DFT results

Calculations on Pd9Cu2Ag (space group P4/mmm, #123) with DFT-r2SCAN yield a magnetisation μ_0M of 0.049 T and a Fermi-level spin polarization of -6 %. With DFT-r2SCAN, we obtain for TiNi4Ir (space group C2/m, #12) a magnetisation μ_0M of 0.096 T and a Fermi-level spin polarization of 2 %. Calculations on GdPdIn (space group P-62m, #189) with DFT-r2SCAN yield a magnetisation μ_0M of 1.31 T and a Fermi-level spin polarization of -11 %. With DFT-r2SCAN, we obtain for K4AuO4 (space group I4/m, #87) a magnetisation μ_0M of 0.071 T. With DFT-r2SCAN, we obtain for Mn2Ni3Al (space group P-3m1, #164) a magnetisation μ_0M of 1.54 T and a Fermi-level spin polarization of -57 %. With r2SCAN+U, we obtain for NaCrSi2O6 pyroxene a magnetisation μ_0M of 0.33 T. Calculations on CrMnIr2 (space group P4/mmm, #123) with DFT-r2SCAN yield a magnetisation μ_0M of 0.092 T and a Fermi-level spin polarization of -28 %. With r2SCAN+U, we obtain for RbPb2PuCl8 (space group P-1, #2) a magnetisation μ_0M of 0.14 T. With r2SCAN+rVV10, we obtain for Tl3Cr2NpSe6 (space group C2/m, #12) a magnetisation μ_0M of 0.39 T and a Fermi-level spin polarization of 100 %. Calculations on Ti6VTe2 (space group P-62m, #189) with DFT-r2SCAN yield a magnetisation μ_0M of 0.21 T and a Fermi-level spin polarization of 45 %. Calculations on C20H24CuN18O8 (space group P-1, #2) with r2SCAN+rVV10 yield a magnetisation μ_0M of 0.017 T. Calculations on BaEu2ZnO5 (space group Pnma, #62) with DFT-r2SCAN yield a magnetisation μ_0M of 1.07 T.